Simulation summary

clean Pt(111), surface Pt atom (bonded to 9 Pt, and to Ga of the adsorbate; level with the adsorbate-free surface's top heavy atom; one of 3 alike) beside reacted GaEt3 (split into C2H5Ga (on Pt) and 2 × C2H5 (on Pt)), coverage 0.94 per nm²; RPBE ΔSCF on r²SCAN+rVV10 geometries (remark: its lab check passed, but had no case like this; other products may be lower); Pt 4f7/2 BE (vs. E_F, one-point calibration to experiment) 71.02 eV; XPS chemical shift of Pt 4f7/2 from the substrate component -0.04 eV